Computed values

According to r2SCAN+rVV10, Si2H6 on an a-SiO2 surface with an OH density of 4.1 nm⁻² (molecularly adsorbed at 0.69 per nm²) (remark: this method missed its lab check; one small patch, and a learned potential made the glass; the surface is metastable, as it has a lower form) has an Ead (negative values indicate attraction to the surface) of -0.51 eV.

At the HSE06-D3//r2SCAN+rVV10 level, SF6 adsorbed on Si(100)-(2×1), with one F on each dimer atom (coverage 0.85 per nm², intact) (remark: not checked against measurements; at best metastable, as a reacted form is lower in r2SCAN+rVV10) shows an Ead (negative values indicate attraction to the surface) of -0.22 eV.